DFT results

We ran r²SCAN on HSE06 geometries on Ir on Ti's site in tetragonal SrTiO3 in I4/mcm (charge +2, spin 3/2, about C1 symmetry, nucleus: Ir with 6 O at 1.89 to 1.92 Å, part of the defect and with the most spin) (remark: transition-metal guests' couplings missed their lab check; some of the distortion may be the host's own; the orbital term is left out, and may be large; the isotropic part lacks core polarization; in a test radical the isotropic part was over 25% off the all-electron value) and found that its anisotropic ¹⁹³Ir hyperfine constant b (A∥ = a + 2b) is 0.04 MHz.
When iridium replacing aluminum (Ir_Al) in α-alumina in R-3c (charge -1, spin 1/2, about C1 symmetry, nucleus: Ir with 6 O at 2.04 to 2.27 Å, part of the defect and with the most spin) is calculated with r²SCAN on HSE06 geometries (remark: transition-metal guests' couplings missed their lab check; the orbital term is left out, and may be large; the isotropic part lacks core polarization; in a test radical the isotropic part was over 25% off the all-electron value), the anisotropic ¹⁹³Ir hyperfine constant b (A∥ = a + 2b) is 19.2 MHz.